1. BaLaZn$_4$ (No. 191), substitutional Ca impurity at the Ba site (Ca$_\text{Ba}$), 11.1% Ca substitution: DFT (r2SCAN) unit-cell parameter a 4.701 angstrom, c 7.849 angstrom, average distance from the dopant site to its 14 nearest neighbors 3.562 angstrom, lattice volume change on a per-atom basis -1.531 %
2. Pt$_3$S$_4$Te$_2$ (No. 12), substitutional P impurity at the Te site (P$_\text{Te}$), sublattice concentration 1/6: r2SCAN+D3(BJ) unit-cell parameter a 6.412 angstrom, lattice parameter b 11.08 angstrom, c 5.141 angstrom, average distance from the dopant site to its 3 nearest neighbors 2.411 angstrom, lattice volume change on a per-atom basis -8.188 %
3. LiCaSi2 (Pnma), Mg substituting for Li, 25% Mg: DFT (r2SCAN) unit-cell parameter a 8.012 angstrom, lattice parameter b 3.801 angstrom, c 10.70 angstrom, average distance from the dopant site to its 7 nearest neighbors 2.825 angstrom, lattice volume change on a per-atom basis 1.276 %
4. NiCu$_6$Zn (No. 123), substitutional Ag impurity at the Cu site (Ag$_\text{Cu}$) (site 1 of 2), sublattice concentration 1/24: DFT (r2SCAN) unit-cell parameter a 5.108 angstrom, c 3.587 angstrom, average distance from the dopant site to its 12 nearest neighbors 2.606 angstrom, lattice volume change on a per-atom basis 1.689 %
5. CdHgZn2Te4 (Cm), Ga substituting for Hg, 1 in 4: DFT (r2SCAN) unit-cell parameter a 16.52 angstrom, lattice parameter b 4.443 angstrom, c 7.806 angstrom, average distance from the dopant site to its 4 nearest neighbors 2.773 angstrom, lattice volume change on a per-atom basis -0.238 %
6. Rb$_3$InI$_4$ (No. 65): hybrid DFT (HSE06) unit-cell parameter a 10.39 angstrom, lattice parameter b 14.69 angstrom, c 5.199 angstrom
7. FeIr$_3$ (No. 123), substitutional Mg impurity at the Ir site (Mg$_\text{Ir}$) (site 1 of 2), sublattice concentration 1/24: DFT (PBEsol) unit-cell parameter a 3.768 angstrom, c 3.775 angstrom, average distance from the dopant site to its 12 nearest neighbors 2.698 angstrom, lattice volume change on a per-atom basis 0.234 %
8. InAlGa2SbAs3 (Pmm2): hybrid DFT (HSE06) unit-cell parameter a 4.163 angstrom, lattice parameter b 4.163 angstrom, c 11.83 angstrom, calculated density 5.082 g cm⁻³, average nearest-neighbor distance ⟨d$_{NN}$⟩ 2.521 angstrom, average distance d$_{avg}$ from Al to the 4 nearest atoms 2.557 angstrom
9. kesterite-type Cu$_2$ZnSnSe$_4$, substitutional In impurity at the Cu site (In$_\text{Cu}$) (site 1 of 2), sublattice concentration 1/8: DFT (r2SCAN) unit-cell parameter a 5.781 angstrom, c 11.52 angstrom, average distance from the dopant site to its 4 nearest neighbors 2.621 angstrom, lattice volume change on a per-atom basis 4.079 %
10. brownmillerite Ca$_2$Al$_2$O$_5$, substitutional Nb impurity at the Ca site (Nb$_\text{Ca}$), sublattice concentration 1/8: hybrid DFT (HSE06) unit-cell parameter a 14.26 angstrom, lattice parameter b 5.418 angstrom, c 5.255 angstrom, average distance from the dopant site to its 7 nearest neighbors 2.404 angstrom, lattice volume change on a per-atom basis -0.052 %
11. beta-HgS, substitutional Zr impurity at the Hg site (Zr$_\text{Hg}$), 12.5% Zr substitution: DFT (r2SCAN) unit-cell parameter a 6.014 angstrom, average distance from the dopant site to its 4 nearest neighbors 2.454 angstrom, lattice volume change on a per-atom basis 3.893 %
12. Cs$_2$Na$_3$LiAs$_2$ (No. 6), substitutional K impurity at the Na site (K$_\text{Na}$) (next to 3 As, 1 Li and 2 Na), sublattice concentration 1/12: DFT (r2SCAN) unit-cell parameter a 7.265 angstrom, lattice parameter b 4.979 angstrom, c 7.178 angstrom, average distance from the dopant site to its 6 nearest neighbors 3.316 angstrom, lattice volume change on a per-atom basis 0.449 %
13. Hf$_3$Sn$_2$Se$_5$Te$_5$ (No. 1): r2SCAN+D3(BJ) unit-cell parameter a 3.877 angstrom, lattice parameter b 6.628 angstrom, c 17.09 angstrom
14. WPd$_7$ (No. 139), substitutional Cu impurity at the Pd site (Cu$_\text{Pd}$) (next to 8 Pd and 4 W), 14.3% Cu substitution: DFT (r2SCAN) unit-cell parameter a 3.905 angstrom, c 15.31 angstrom, average distance from the dopant site to its 12 nearest neighbors 2.679 angstrom, lattice volume change on a per-atom basis -2.052 %
15. Ga2Al2AsSb3 (Pmm2), Ge substituting for Ga (next to 2 As and 2 Sb), 1 in 8: DFT (r2SCAN) unit-cell parameter a 4.323 angstrom, lattice parameter b 8.520 angstrom, c 6.012 angstrom, average distance from the dopant site to its 4 nearest neighbors 2.649 angstrom, lattice volume change on a per-atom basis 0.682 %
16. MoRu$_5$Al$_4$ (No. 123), substitutional In impurity at the Al site (In$_\text{Al}$) (8-fold site), sublattice concentration 1/16: DFT (r2SCAN) unit-cell parameter a 3.003 angstrom, c 15.23 angstrom, average distance from the dopant site to its 8 nearest neighbors 2.666 angstrom, lattice volume change on a per-atom basis 1.271 %